First-principles data

formula & space group & functional & result \\
\hline
Ra3HgNb2O9 & P-3m1, #164 & HSE06 hybrid DFT & calculated least direct gap 4.38 eV; calculated band gap with spin-orbit coupling 4.22 eV; calculated least direct gap with spin-orbit coupling 4.29 eV \\
TaNbWMo & P4mm & r2SCAN meta-GGA & calculated band gap 0.00 eV \\
La3Pd & Pnma, #62 & r2SCAN meta-GGA & unscreened plasma energy of free electrons 2.05 eV; least unscreened plasma energy over polarisations 1.92 eV; lowest plasmon 10.64 eV; plasmonic quality −ε1/ε2 at 633 nm 0.74; sunlight absorbed by an opaque piece 33 %; daylight through a 10 nm film 30 % \\
Na3Pt9B5 & Cmcm, #63 & r2SCAN meta-GGA & states at the Fermi level per eV per atom of its element (Pt 5d) 0.11; states at the Fermi level per eV per atom of its element (B 2p) 0.11 \\